Computed values

Sc4Os7Ge6 in Im-3m
functional: r²SCAN
hyperbolic bandwidth: 0.00 eV
CIELAB chroma C*_ab: 4
lightness L*: 74
a* (+ red, − green): 4
yellowness (b*): -2
smallest eigenvalue of the plasma frequency tensor: 2.42 eV